Computed values

rev-vdW-DF2//r2SCAN+rVV10 gives the reaction O-H* + O-Sn(NMe2)3* → (O)2Sn(NMe2)2* + HNMe2 (later ligand exchange; following O-H* + Sn(NMe2)4 → O-Sn(NMe2)3* + HNMe2; the grafted Sn is bonded to one O of the surface) on (101) face of α-cristobalite (SiO₂) bearing 4.9 single silanols (≡Si–OH) per square nanometre (1.63 nm² cell) (remark: r2SCAN+rVV10 missed its lab check on barriers; a higher saddle may lie on the way; the saddle covers only a later part of the step) an energy barrier of 0.10 eV and an overall barrier for reaction and desorption, taken as the largest uphill energy difference from any earlier to any later state of 0.23 eV.
r2SCAN meta-GGA gives Rhᵢ in hexagonal titanium diboride (TiB₂) (P6/mmm, No. 191) (remark: not checked against measurements; may not be converged with the cell's size; it pushes an atom of B off its site) an E_sol(Rh) vs. bulk Rh of 9.64 eV.